First-principles data

Compound, Symmetry, System, Theory, Remark, Result
Sr₃Ba₃Sb₂N₂, P6₃/mmc, "O(Sb), Wyck. 2a, frac. coords. 0 0 0", r2SCAN+rVV10 with HSE06 band edges, -, unpaired electron number in the q = +1 state 0.00; unpaired electron number in the q = 0 state 1
M-type holmium tantalate, -, Co(Ta), r2SCAN with HSE06 band edges, -, unpaired electron number in the q = +3 state 5; unpaired electron number in the q = +1 state 3; unpaired electron number in the q = -1 state 5; unpaired electron number in the q = -2 state 4; unpaired electron number in the q = -3 state 3
barium hexafluoroantimonate, P-1, Fᵢ, r2SCAN+rVV10 with HSE06 band edges, -, unpaired electron number in the q = +1 state 0.00; unpaired electron number in the q = 0 state 1; unpaired electron number in the q = -1 state 0.00
Ga₃Sr₃SbSi₂O₁₄, P321, V(Sr), r2SCAN with HSE06 band edges, -, unpaired electron number in the q = +1 state 1; unpaired electron number in the q = 0 state 0.00; unpaired electron number in the q = -1 state 1; unpaired electron number in the q = -2 state 0.00
Be₂SrN₂, I4/mcm, Ga(Be), r2SCAN with HSE06 band edges, -, unpaired electron number in the q = +1 state 0.00; unpaired electron number in the q = 0 state 1; unpaired electron number in the q = -1 state 0.00
Bi₂Ge₃O₉, P6₃/m, Pb(Bi), r2SCAN with HSE06 band edges, -, unpaired electron number in the q = +1 state 0.00; unpaired electron number in the q = 0 state 1; unpaired electron number in the q = -1 state 0.00
Mg₆Se₅S, C2/m, "vanadium substituting for Mg, Wyckoff 4i, at 0.26 0 0.75 in direct coordinates", r2SCAN with HSE06 band edges, -, unpaired electron number in the q = +2 state 1; unpaired electron number in the q = +1 state 2; unpaired electron number in the q = 0 state 3
BaSb₂Se₄, P2₁/c, "La(Ba), 4e Wyckoff site, (x, y, z) = (0.34, 0.7, 0.9)", r2SCAN+rVV10 with HSE06 band edges, further charges may be stable, unpaired electron number in the q = +1 state 0.00; unpaired electron number in the q = 0 state 1
Na3SiSe4, P21/c, "Sb on Se's site, site 4e at 0.48 0.15 0.22", r2SCAN+rVV10 with HSE06 band edges, -, unpaired electron number in the q = +1 state 0.00; unpaired electron number in the q = 0 state 1; unpaired electron number in the q = -1 state 0.00
β-MgMoO4, C2/m, "F on O's site, site 8j at 0.14 0.36 0.61", r2SCAN with HSE06 band edges, -, unpaired electron number in the q = +1 state 0.00; unpaired electron number in the q = 0 state 1
KAg5S3, P-62c, "S vacancy, site 6h at 0.09 0.87 0.25", r2SCAN with HSE06 band edges, further charges may be stable, unpaired electron number in the q = +1 state 1; unpaired electron number in the q = 0 state 0.00
HZO, Cmmm, Ti(Zr), r2SCAN with HSE06 band edges, -, unpaired electron number in the q = +2 state 0.00; unpaired electron number in the q = +1 state 1; unpaired electron number in the q = 0 state 0.00; unpaired electron number in the q = -1 state 1; unpaired electron number in the q = -2 state 2
barium zinc niobate, P-3m1, V(Nb), r2SCAN with HSE06 band edges, -, unpaired electron number in the q = +1 state 0.00; unpaired electron number in the q = 0 state 1; unpaired electron number in the q = -1 state 0.00; unpaired electron number in the q = -5 state 0.00
Ta₂Sb₂S₇, Imm2, "As(S), crystallographic site 4d, (x, y, z) = (0, 0.31, 0.18)", r2SCAN+rVV10 with HSE06 band edges, -, unpaired electron number in the q = 0 state 1; unpaired electron number in the q = -1 state 0.00
Nb₂S₉, P-1, "P(S), Wyckoff 2i, at 0.01 0.58 0.79 in direct coordinates", r2SCAN+rVV10 with HSE06 band edges, -, unpaired electron number in the q = 0 state 1; unpaired electron number in the q = -1 state 0.00
triclinic WO3, P-1, "Nb on W's site, site 2i at 0.25 0.52 0.22", r2SCAN with HSE06 band edges, -, unpaired electron number in the q = +2 state 1; unpaired electron number in the q = +1 state 0.00; unpaired electron number in the q = -1 state 0.00